Simulation summary

| crystal | case | functional | remark | core-level Ta 4f7/2 binding-energy shift (relative to the substrate's own line) [eV] |
|---|---|---|---|---|
| bare cubic TaN(100), distorted | surface Ta atom (bonded to 4 N, and to C of the adsorbate; 0.7 Å below the adsorbate-free surface's top heavy atom; one of 2 alike) beside reacted CF (split into C (on N and Ta) and F (on Ta)), coverage 0.65 per nm² | RPBE ΔSCF on r2SCAN+rVV10 geometries | its lab check passed, but had no case like this; the thin slab distorts; the surface is metastable, as it has a lower form; the slab is probably too thin, so it may be 0.4 eV off; other products may be lower | -0.43 |